{"formula": "carbon-depositing step CH₃CC* → CH₃C* + C* on the (10-11) face of ruthenium", "xc": "r2SCAN+rVV10//rev-vdW-DF2", "remark": "not checked against measurements", "reaction energy (each species adsorbed separately) [eV]": -1.04}
{"formula": "step in which adsorbed CHCCHCHCC and adsorbed O react to give adsorbed CCCHCHCC and adsorbed OH on Mo(110)", "xc": "rev-vdW-DF2", "remark": "not checked against measurements", "reaction energy (each species adsorbed separately) [eV]": 1.17}
{"formula": "α-cristobalite SiO₂(101) terminated by 4.9 non-geminal single silanol groups per nm²", "case": "reaction O-Zr(C5H5)(NMe2)2* → O-Zr(C5H5)(NMeCH2)* + HNMe2 (hydrogen transfer between ligands; following O-H* + ZrCp(NMe2)3 → O-Zr(C5H5)(NMe2)2* + HNMe2; the grafted Zr is bonded to one O of the surface), surface supercell of 1.63 nm²", "xc": "RPBE//r2SCAN+rVV10", "remark": "not checked against measurements", "reaction energy (to the adsorbed products, before desorption) [eV]": 0.71}
{"formula": "clean Cu(100) surface", "case": "reaction aniline → NHPh* + H* (by N-H scission), supercell area of 1.01 nm²", "xc": "optB88-vdW//r2SCAN+rVV10", "remark": "not checked against measurements", "reaction energy (from the separated reactants to the adsorbed products) [eV]": -0.55}
{"formula": "elementary step CHCHC* → CCHC* + H* on CN-covered Rh(111) with 2.0 preadsorbed CN per nm²", "case": "A = 1.01 nm²", "xc": "RPBE//rev-vdW-DF2", "remark": "not checked against measurements", "reaction energy (each species adsorbed separately) [eV]": 0.38}
{"formula": "Si(110) with a single hydrogen atom chemisorbed on each first-layer silicon atom", "case": "etch step (*Si)(*SiH)SiF2 → the surface without it + SiF2(g) (SiF2 leaving; once the site has reacted with 1 HF), in-plane cell area of 1.25 nm²", "xc": "HSE06-D3(BJ)//r2SCAN+rVV10", "remark": "not checked against measurements", "reaction energy (to the adsorbed products, before desorption) [eV]": 1.63}
{"formula": "Ir(111) with 5.9 Cl per nm² on its terrace", "case": "etch step *IrCl3 + *Cl → IrCl4(g) (the Ir is an adatom, and takes Cl from the terrace), 1.02 nm² cell", "xc": "rev-vdW-DF2//r2SCAN+rVV10", "remark": "not checked against measurements; the open-shell product is less sure", "reaction energy (to the separated products) [eV]": 4.20, "desorption energy of the gaseous product [eV]": 3.75, "desorption energy of the gaseous product (from its lowest adsorbed form found) [eV]": 4.21}
{"formula": "Si₄O₅N₂ with an amorphous structure", "case": "reaction Si-N + H2O → Si-OH + H-N of one molecule with one Si-N bond, at one 1.84 Å bond picked for a low transition state and for a low product, with the attacked Si bonded to 3 O and 1 N, and the leaving N to 3 Si at angles of 110° and 142° to the bond", "xc": "rev-vdW-DF2 on r2SCAN+rVV10 geometries", "remark": "the same calculation in r2SCAN+rVV10 missed its lab check on reaction energies; a learned potential made the glass", "reaction energy (from the free gas and the empty glass, negative if favourable) [eV]": -2.07}